Computed values

crystal; symmetry; case; theory; result
V2WOs(1 1 1); Fm-3m; -; r²SCAN; workfunction 3.95 eV
HgBe2Te3; Cc; V_Te^{0} center, μ_Te at the Te-rich limit; r²SCAN+rVV10; formation energy 2.07 eV
Ag2SiSe3(1 0 0); Cmc2_1; -; r²SCAN; ionization potential (IP) 5.67 eV
pyrochlore neodymium iridate(1 1 1); -; -; r²SCAN; adsorption energy of intact CH4 (r²SCAN) -0.26 eV
Sc6Ir5Zn; Immm; -; r²SCAN; E_f -1.01 eV atom⁻¹
LaPd2Al2(1 1 2); P4/nmm; -; r²SCAN; workfunction 3.66 eV
CuCdAlTe3; C222_1; -; r²SCAN+rVV10; volume 29.4 Å³/atom
Pb8Ti7WO24; Pm-3m; -; HSE; calculated bandgap energy 0.00 eV